r2SCAN run on SrH2PbO2BrCl in No. 8, uniaxial strain ε = +3% along [100] (remark: without LO-TO splitting) finished: highest-frequency Γ mode without LO–TO splitting = 3759 1/cm
r2SCAN run on Cs2MgH4 in No. 139 (remark: without LO-TO splitting) finished: highest-frequency Γ mode without LO–TO splitting = 1051 1/cm